At the r2SCAN level, Ta2Se5 (C2/m) shows a ⟨dNN⟩ (Se site, 2-fold coordination) of 2.481 angstrom.